Task: estimate the r2SCAN ΔSCF result for a Zn atom (with a share of the trapped electrons; neighbours O at 2.01, 2.01 and 2.06 Å; nearest metal Ga at 2.51 Å; 1.76 Å from the defect) at an O vacancy (charge 0; the missing O was bonded to 1 In, 2 Ga and 1 Zn; nearest metals Ga at 1.7 Å, Zn at 1.8 Å, In at 2.4 Å, Ga at 2.5 Å and Ga at 3.4 Å) in underdense amorphous InGaZnO4 of density 5.53 g/cm³ (remark: not checked against measurements; a learned potential made the glass).
Answer: core-electron binding energy shift ΔCEBE of Zn 2p from the Zn mean in the defect-free film -0.16 eV

Task: estimate the r2SCAN ΔSCF result for a Zn atom (neighbours O at 1.91, 1.94, 1.96 and 2.15 Å; nearest metal Ga at 2.90 Å; 3.14 Å from the defect) at an O vacancy (charge +2; the missing O was bonded to 3 Ga; nearest metals Ga at 2.0 Å, Ga at 2.1 Å, Ga at 2.2 Å, Zn at 2.7 Å and Zn at 3.1 Å) in amorphous In-Ga-Zn-O (In:Ga:Zn = 1:2:1) (remark: not checked against measurements; a learned potential made the glass; without the cell's charged background, about 0.2 eV higher per unit of positive charge).
Answer: core-electron binding energy shift ΔCEBE of Zn 2p from the Zn mean in the defect-free film -0.25 eV